Computed values

When monoclinic TiW<sub>4</sub> (space group C2/m) (-0.75% strain applied along the [010] axis) is calculated with DFT (PBE), the distance from Ti to its farthest first-shell neighbor is 2.783 Å and the ⟨ε<sub>⊥</sub>⟩ is 0.243 %.

We ran PBE+D3(BJ) on monoclinic TiReS<sub>2</sub>Se<sub>2</sub> (space group Pm) (-1% (001) biaxial strain) and found that its distance from Ti to its farthest first-shell neighbor is 2.559 Å and its (001) out-of-plane strain is 0.681 %.